Simulation summary

r²SCAN run on a-InGaZnO4 obtained at a quenching rate of 3 K ps⁻¹, O vacancy (charge +1; the missing O was bonded to 3 Ga; nearest metals Ga at 1.8 Å, Ga at 2.0 Å, Ga at 2.4 Å, Ga at 2.8 Å and Zn at 3.4 Å) (remark: not checked against measurements; a learned potential made the glass; this form is never the stable one in HSE06) finished: root-mean-square width of the entire electron spin resonance spectrum arising from indium, gallium and hydrogen hyperfine interactions = 58.6 mT, square root of the second central moment of the full EPR spectrum due to In, Ga and H hyperfine interactions without the nucleus contributing most = 7.8 mT, normalized participation ratio of the spin density (~170-atom cell) = 0.049